Calculated properties

At the r2SCAN+rVV10 with HSE06 band edges level, a film of rhombohedral InSe (0001) on InGaO3 (0001) shows a valence offset (film less substrate) of 2.09 eV and a conduction offset (film less substrate) of -0.0804 eV. At the r2SCAN+rVV10 level, MnGa (110) on AlP (110), coincidence cell 2 shows a shortest distance across of 2.34 Å and an interface dipole of -0.180 eV. According to r2SCAN, a TiAl contact to Si (110) has an interface energy of 0.192 J/m². At the r2SCAN+rVV10 with HSE06 band edges level, MoP (0001) on top of Sr3P2O8 (0001) (remark: this method failed a lab check: a barrier's change between two metals on one substrate) shows an electron barrier of 2.78 eV and a hole barrier of 4.75 eV. At the r2SCAN+rVV10 level, P-3m1 TiS2(0001) on Fd-3m Ge(100), fit 2 shows a shortest distance across of 2.33 Å and an interface dipole of 1.61 eV. At the r2SCAN+rVV10 level, RuAl (100) on MgAg (100) shows a work of separation of 3.39 J/m², a shortest distance across of 2.61 Å and a contact potential of 1.00 eV. At the r2SCAN+rVV10 level, Cr2AlC (0001) on hexagonal BN (0001) shows a shortest distance across of 2.10 Å and an interface dipole of 1.40 eV. At the r2SCAN+rVV10 level, the W2C (101) (ζ-Fe2N type)/Li (110) interface shows a work of separation of 2.57 J/m², a work of adhesion (at most twice the metal's surface energy) of 1.10 J/m², a contact angle of 0 degrees and a spacing of 1.65 Å.